We ran SCAN+rVV10 on Th5Pb4 (P6_3/mcm) and found that its DOS near E_F (about ±0.4 eV) is 0.784 states/eV per atom. When Mg2AgPd3Zn2 (Fmmm) is calculated with LDA (VWN) (remark: doubtful: it includes the strain energy of another functional's geometry), the mixing energy relative to MgAg2Zn and MgPd2Zn in the P4/mmm structure is 17.75 meV/atom. We ran SOGGA on a (1 0 0)-oriented BaAuAl2Ge surface (I4mm) (8.9 Å film) (remark: doubtful) and found that its DOS near E_F (about ±0.2 eV) is 0.541 states/eV per atom. When a (10-11)-oriented TiIr3 surface (P6_3/mmc) (9.6 Å film) is calculated with HISS, the calculated energy gap is 0.00 eV. When the point defect Vac_S^{×} (4-fold site) in Cd3ZnS2Se2 (Amm2) (32-atom cell, from the pure elements) is calculated with DFT-LDA (remark: doubtful: it includes the strain energy of another functional's geometry), the defect formation energy is 1.81 eV. When a (11-20)-oriented Mg2CdHgTe4 surface (P3m1) (4.6 Å film) is calculated with r2SCAN meta-GGA, the surface energy per unit area is 0.24 J m-2. We ran HSE06+D3 on a sheet of HfP2O6F2 (P-3m1) (3 layers) and found that its cleavage energy is 0.20 J m-2. We ran DFT (PBEsol) on a (10-10)-oriented Zr3Ni4Si2 surface (P-62m) (16.3 Å film) and found that its DOS near E_F (about ±0.2 eV) is 0.955 states/eV per atom. When Ca3Pd2 (P4/mbm) is calculated with vdW-DF-C09, the calculated energy gap is 0.00 eV. When the (11-20) surface of TaNiSi (R-3m) (5.8 Å film) is calculated with DFT (PBEsol), the calculated energy gap is 0.00 eV. When L10 AuCu is calculated with DFT (PBEsol) (remark: doubtful), the average v_F is 9.291 10⁵ m/s. When CsScMo2O8 (P-3m1) is calculated with HSE06 hybrid DFT, the calculated largest energy gap near the Fermi level is 5.222 eV and the calculated HOMO-LUMO energy gap ΔE_HL is 5.222 eV. When A15 Nb3Al (Pm-3n) is calculated with HSE06 hybrid DFT, the average volume per atom is 17.2 Å3/atom. When a (1 1 1)-oriented BaBi3 surface (Pm-3m) (8.8 Å film) is calculated with HISS (remark: doubtful: it includes the strain energy of another functional's geometry), the surface energy per unit area is 0.29 J m-2. When a (0 1 0)-oriented Y3GaSe2 surface (Immm) (8.6 Å film) is calculated with MACE-MPA-0 (machine-learned potential), the surface energy per unit area is 0.71 J m-2. When K2NaBP2 (C2/m) is calculated with DFT (PBEsol), the calculated energy gap is 1.80 eV. We ran optB88-vdW on Sr4As3PF4 (Cm) (remark: doubtful: it includes the strain energy of another functional's geometry) and found that its ΔH_f is -2.59 eV atom⁻¹. When Rh2PdSi2 (P4/mbm) is calculated with SevenNet-0 (machine-learned potential), the ΔH_f is -0.76 eV atom⁻¹. We ran r2SCAN meta-GGA on the point defect Ni_Ru^{×} (site 2 of 3) in Nb2Ru3Ni3Al4 (P1) (36-atom cell) and found that its avg. 1NN radial relaxation around the defect (+ outward, − inward) is -0.017 Å and its largest displacement of a host atom is 0.099 Å. When the point defect Vac_Li^{×} (site 3 of 3) in Li2TaO3 (C2/m) (36-atom cell) is calculated with r2SCAN meta-GGA, the total magnetic moment per cell is 1 Bohr magnetons and the maximum local spin moment is 0.171 Bohr magnetons. When the point defect Cu_Pt in Rh7Pt (Fm-3m) (1 in 4) is calculated with DFT (PBEsol), the energy of substitution is 0.53 eV. When the point defect Ru_Sn in cubic BaSnO3 (Pm-3m) (1 in 8) is calculated with vdW-DF-cx, the total magnetic moment per cell is 2.074 Bohr magnetons and the maximum local spin moment is 1.399 Bohr magnetons. When the point defect Vac_Ni^{×} in Pd3NiSi4 (Pm) (32-atom cell) is calculated with MGGAC, the DOS near E_F (about ±0.4 eV) is 0.268 states/eV per atom. When the point defect W_Se (site 1 of 2) in γ-GaSe (1 in 14) is calculated with r2SCAN+rVV10, the energy of substitution is 6.49 eV. We ran r2SCAN meta-GGA on V substituting for Al in Co2FeAl (Fm-3m) (25% V) and found that its DOS near E_F (about ±0.4 eV) is 0.335 states/eV per atom, its degree of spin polarisation around E_F is 49.26 %, its total magnetic moment per cell is 21.8 Bohr magnetons and its maximum local spin moment is 3.004 Bohr magnetons. We ran DFT (PBEsol) on a neutral Al vacancy (4-fold site) in CaCu2Al2 (I4/mmm) (30-atom cell, from the pure elements) and found that its defect formation energy is 1.76 eV. We ran DFT-LDA on the point defect F_N (site 4 of 4) in Mo7CrN8 (P3m1) (4.17% F) and found that its DOS near E_F (about ±0.4 eV) is 0.417 states/eV per atom. We ran DFT (PBEsol) on a (11-20)-oriented CdO surface (P6_3/mmc) (9.6 Å film) and found that its surface energy per unit area is 0.86 J m-2. As measured, CdO (Fm-3m) has a mean surface energy of 0.5 J/m² (rough surface enthalpy from heat of dissolution of powder, heat of solution calorimetry). When SrCaAuP (Cm) is calculated with HSE06 hybrid DFT, the Voigt–Reuss–Hill shear modulus is 11.82 GPa, the Young's modulus (Voigt–Reuss–Hill average) is 31.53 GPa, the mixing energy relative to Sr2AuP and Ca2AuP in the R3m structure is 11.35 meV/atom, the VRH Poisson's ratio is 0.334, the longitudinal wave velocity of the polycrystalline aggregate is 3.107 km/s and the polycrystalline shear wave velocity is 1.553 km/s. We ran HSE06 hybrid DFT on a (1 1 0)-oriented YSc4 surface (I4/m) (10.4 Å film) and found that its DOS near E_F (about ±0.2 eV) is 1.364 states/eV per atom. We ran r2SCAN meta-GGA on IrRhPd (P-3m1) and found that its average volume per atom is 14.3 Å3/atom. When MgLaAg (P31m) is calculated with DFT (PBEsol), the DOS near E_F (about ±0.4 eV) is 0.952 states/eV per atom.